Calculated properties

r2SCAN+rVV10 gives the etch step (*Ge)Si(OH)3 + HF(g) → *GeH + SiF(OH)3(g) (HF breaking the last Si-Ge back bond) on H-covered Ge(111) with one adatom bound to each topmost Ge (in-plane cell area of 1.25 nm²) a product Ge-H bond length (new bond) of 1.54 Å.